DFT results

| crystal | symmetry | method | min. optical phonon freq. at Γ (imag. as negative) [1/cm] |
|---|---|---|---|
| RuAl2 | I4/mmm | optB88-vdW | 240.9 |